DFT results

transition-state theory on rev-vdW-DF2//r2SCAN+rVV10 (no better than guessing on published processes) predicts that the initial uptake of (ethylcyclopentadienyl)(pyrrolyl)ruthenium with no inhibitor on non-crystalline WO3 bearing 4.1 surface OH per nm² to mimic the native oxide of W metal in comparison with non-crystalline SiO2 bearing 4.1 surface OH per nm² (precursor pressure of 10 Pa) (remark: this method missed its lab check on sticking probabilities; first steps on ideal surfaces, not a film's selectivity; one patch of a glass that a learned potential made; the slab has a lower form; this approach missed its lab check on selectivity; uptake on SiO2 is rough) has a decades of uptake selectivity, oxidised W over SiO2, at 250 °C of 5.6 and a decades of uptake selectivity, oxidised W over SiO2, at 350 °C of 4.6.